DFT results

Within GGA-PBE, CoNi₂PdGe₂Si₂ (#6) is found to have a mean separation ⟨d⟩ between nickel and its 10 closest neighbors of 2.571 Å and a mean separation ⟨d⟩ between palladium and its 10 closest neighbors of 2.657 Å. Within GGA-PBEsol, Pd₂Ni₅IrSi₈ (#8) is found to have a mean separation ⟨d⟩ between nickel and its 10 closest neighbors of 2.517 Å and a mean separation ⟨d⟩ between iridium and its 10 closest neighbors of 2.567 Å. Within GGA-PBE, CoNi₃Ge₂Si₂ (#6) is found to have a mean separation ⟨d⟩ between nickel and its 10 closest neighbors of 2.548 Å. Within GGA-PBEsol, Ir₄NiPd₃Ge₃Si₅ (#6) is found to have a mean separation ⟨d⟩ between nickel and its 10 closest neighbors of 2.631 Å and a mean separation ⟨d⟩ between palladium and its 10 closest neighbors of 2.657 Å.